We ran r2SCAN on a Zn atom (neighbours O at 1.97, 1.98 and 2.00 Å; H at 1.68 Å; nearest metal Ga at 3.12 Å; 1.68 Å from the defect) at an O vacancy holding one H (charge +1; as H on metal; the missing O was bonded to 1 Ga and 3 Zn; nearest metals Zn at 1.7 Å, Zn at 2.1 Å, Zn at 2.2 Å, Ga at 3.0 Å and Zn at 3.4 Å) in Ga-Zn-O in the amorphous phase (Ga:Zn at. ratio 1:5) (remark: not checked against measurements; a learned potential made the glass; without the cell's charged background, about 0.2 eV higher per unit of positive charge; with the core hole its sign may differ) and found that its initial-state Zn 1s core-level binding energy shift relative to the Zn average in the defect-free film is 0.48 eV and its initial-state Zn 1s core-level binding energy shift relative to the same atom in the defect-free structure is 0.46 eV.